We ran ωB97X-D3(BJ) on gaseous MeNO2⁺ (doublet, cation of: nitromethane) and found that its Hirshfeld charge on the CH3 group is 0.42 e, its Hirshfeld charge on the N atom is 0.30 e, its least positive Hirshfeld charge on one O atom is 0.07 e, its most positive Hirshfeld charge on one O atom is 0.21 e, its Hirshfeld spin population on the CH3 group is 0.05 and its Hirshfeld spin population on the N atom is 0.04.